{"compound": "reaction Ru(EtCp)(dmpd)* → Ru(dmpd)* + (EtCp)* on Ru(0001) precovered with 10.1 H per nm²", "system": "1.59 nm² cell, dmpd: 2,4-dimethylpentadienyl", "method": "RPBE//rev-vdW-DF2", "remark": "the layer rearranges into a higher form than its reference, and a lower one may exist; the search may have missed a lower arrangement of the layer; any barrier to entering the layer is left out; DFT didn't follow the whole path; the saddle is mainly another motion than the bond's breaking", "transition-state energy relative to the gas-phase reactant [eV]": 2.59}
{"compound": "reaction Rh(acac)3* → Rh(acac)2* + acac* on Rh(111) precovered with 2.5 CH3 per nm²", "system": "1.57 nm² cell, acac: acetylacetonate", "method": "optB88-vdW//rev-vdW-DF2", "remark": "the same calculation in rev-vdW-DF2 missed its lab check on clean surfaces' barriers; the layer rearranges into a higher form than its reference, and a lower one may exist; the search may have missed a lower arrangement of the layer; any barrier to entering the layer is left out; DFT didn't follow the whole path; the saddle is mainly another motion than the bond's breaking", "transition-state energy relative to the gas-phase reactant [eV]": -1.65}
{"compound": "reaction Al(CH3)3* → Al(CH3)2* + CH3* on Al/Ni-terminated NiAl(110) precovered with 3.7 (Cp) per nm²", "system": "1.64 nm² cell", "method": "rev-vdW-DF2", "remark": "this method missed its lab check on clean surfaces' barriers; the barrier may be too high, as the path starts above the reactants' lowest state; the saddle has no imaginary mode on a rigid slab; the saddle is mainly another motion than the bond's breaking", "transition-state energy relative to the gas-phase reactant [eV]": 0.57}
{"compound": "the reaction Mo(CH2CHCH2)Cp(CO)2* → Mo(CH2CHCH2)Cp(CO)* + CO* on Mo(110) precovered with 4.6 H per nm²", "system": "1.75 nm² cell", "method": "r2SCAN+rVV10//rev-vdW-DF2", "remark": "the same calculation in rev-vdW-DF2 missed its lab check on clean surfaces' barriers", "transition-state energy relative to the gas-phase reactant [eV]": -5.42, "E_TS(covered) − E_TS(clean), both relative to the gas phase [eV]": -0.09}
{"compound": "reaction Ti(N(CH3)2)2Cl2* → Ti(N(CH3)2)Cl2* + N(CH3)2* on Si-terminated C54-TiSi2(111) precovered with 17.6 Si per nm²", "system": "1.36 nm² cell", "method": "optB88-vdW//rev-vdW-DF2", "remark": "the same calculation in rev-vdW-DF2 missed its lab check on clean surfaces' barriers; the layer has a lower arrangement that the search missed; the saddle has no imaginary mode on a rigid slab; counts from the reactant's rearranged layer; the search may have missed a lower arrangement of the layer; DFT didn't follow the whole path", "transition-state energy relative to the gas-phase reactant [eV]": -0.90}
{"compound": "the reaction MoO2Cl2* → MoOCl2* + O* on Si-terminated tetragonal MoSi2(112) precovered with 7.3 O per nm²", "system": "1.24 nm² cell", "method": "optB88-vdW//rev-vdW-DF2", "remark": "the same calculation in rev-vdW-DF2 missed its lab check on clean surfaces' barriers; the layer has a lower arrangement that the search missed; the surface itself rearranges; may include a further rebuilding of the surface; only an estimate, as no saddle converged", "transition-state energy relative to the gas-phase reactant [eV]": -3.30}
{"compound": "the reaction Co(iPr-amd)2* → Co(CH3CH(CH3)NC(CH2)NCH(CH3)CH3)(iPr-amd)* + H* on Si-terminated CoSi2(111) precovered with 5.4 Cl per nm²", "system": "1.49 nm² cell, iPr-amd: N,N'-diisopropylacetamidinate", "method": "r2SCAN+rVV10//rev-vdW-DF2", "remark": "the same calculation in rev-vdW-DF2 missed its lab check on clean surfaces' barriers; may be bound too weakly, as this method favours another spin", "transition-state energy relative to the gas-phase reactant [eV]": -0.06}
{"compound": "reaction Cu(dmap)2* → Cu(dmap)* + dmap* on Al-terminated θ-CuAl2(001) precovered with 3.8 CH3 per nm²", "system": "1.83 nm² cell, dmap: 1-dimethylamino-2-propoxide", "method": "RPBE//rev-vdW-DF2", "remark": "the saddle has no imaginary mode on a rigid slab; the surface itself rearranges; the layer rearranges into a higher form than its reference, and a lower one may exist; the search may have missed a lower arrangement of the layer", "transition-state energy relative to the gas-phase reactant [eV]": -1.46}
{"compound": "H loss from adsorbed CH3CHCH2 to give CH2CHCH2* and H* on the Co/Si termination of CoSi(100) in the presence of preadsorbed Si (15.4 atoms nm⁻²)", "system": "1.17 nm² cell", "method": "optB88-vdW//rev-vdW-DF2", "remark": "the same calculation in rev-vdW-DF2 missed its lab check on clean surfaces' barriers; the barrier may be too high, as the path starts above the reactants' lowest state; the surface itself rearranges; the layer rearranges into a higher form than its reference, and a lower one may exist", "transition-state energy relative to the gas-phase reactant [eV]": 0.01, "E_TS(covered) − E_TS(clean), both relative to the gas phase [eV]": 0.60}
{"compound": "reaction Ir(MeCp)(chd)* → Ir(cyclo[C(CH2)CHCHCHCH])(chd)* + H* on Ir(111) precovered with 5.0 O per nm²", "system": "1.61 nm² cell, chd: 1,3-cyclohexadiene", "method": "RPBE//rev-vdW-DF2", "remark": "any barrier to entering the layer is left out", "transition-state energy relative to the gas-phase reactant [eV]": 1.23}
{"compound": "bond-breaking step that turns adsorbed AlH(CH3)2 into adsorbed Al(CH3)2 plus hydrogen adatom on Al/Ir-terminated IrAl(110)", "method": "r2SCAN+rVV10//rev-vdW-DF2", "remark": "the same calculation in rev-vdW-DF2 missed its lab check; it probably has a faster way to split", "transition-state energy relative to the gas-phase reactant [eV]": -2.89}